Calculated properties

[r²SCAN+rVV10] GeO2(100) [P4_2/mnm] on MoSe2(0001) [P6_3/mmc]: interfacial work of separation = 0.317 J/m^2, minimum interfacial distance = 3.15 Å, interface dipole barrier = 0.482 eV
[HSE06+SOC] Si/Si0.21875Ge0.78125 on Si0.6875Ge0.3125(001): conduction-band offset (second layer minus the first layer) = 0.483 eV, valence-band offset (first layer minus the second layer) = -0.660 eV, calculated band gap of the first layer = 0.918 eV, calculated band gap of the second layer = 0.741 eV